interstitial B at the coincidence interface of B20 CoSi(001) with Ti-terminated TiN(111), areal solute density 1/1.15 nm⁻², commensurate 6:15 surface cells, θ = 0°, ε(TiN) = 1.5%, -2.4%
functional: r2SCAN
remark: not checked against measurements; an idealized interface, with no sites tried inside the TiN; the host has moments that may be an artifact; the interface was relaxed in a higher electronic state
segregation energy of the most favorable segregation site, with respect to an interstitial site in bulk CoSi (negative for binding): -2.90 eV